r²SCAN run on monoclinic HfO2 [P21/c], Zr on Hf's site next to a vacancy of O, on the O site with 4 Hf neighbours at a mean 2.20 Å, net spin 1 μB at charge +1 and 0 μB at charge 0, in a metastable form at charge +1 (remark: such values missed their lab check) finished: emission width at 0 K (electron capture at charge +1) = 0.47 eV
r2SCAN on HSE06 geometries run on alpha-quartz SiO2 [P3221], F on O's site next to P on Si's site, charge +1, spin 1/2, about C1 symmetry, nucleus: F with 1 Si at 1.59 Å, part of the defect, 2.87 Å from the atom with the most spin (remark: this charge is never the stable one; in a test radical the isotropic part was over 25% off the all-electron value) finished: isotropic ¹⁹F hyperfine coupling a = 17.0 MHz, axial ¹⁹F hyperfine coupling b (A∥ = a + 2b) = 2.56 MHz
HSE run on ordered PbZr₀.₅Ti₀.₅O₃ [R3m], fluorine substitutional on oxygen, on the 9b site with 1 Ti + 1 Zr neighbours at a mean 2.05 Å (remark: this method missed its lab check on levels) finished: zero phonon line (hole capture at charge 0) = 3.10 eV, relaxation energy (hole capture at charge 0) = 1.03 eV, mean phonon energy (hole capture at charge 0) = 79 meV, classical barrier to nonradiative capture (hole capture at charge 0) = 1.04 eV, emission peak if radiative (hole capture at charge 0) = 2.07 eV, emission width at 300 K (hole capture at charge 0) = 0.71 eV
HSE06-D3(BJ)//r2SCAN+rVV10 run on uncovered (110) surface of TiO₂ in the rutile structure, etch step COF2(g) → COF (on 1 O) + F (on 1 Ti) (COF2 breaking its C-F bond), 1.15 nm² cell (remark: not checked against measurements; sensitive to the slab's thickness) finished: activation barrier (from the adsorbed state) = 0.91 eV, transition-state energy (relative to the separated reactants) = 0.25 eV, reverse barrier = 2.04 eV, overall barrier (largest rise from any state to a later one) = 0.91 eV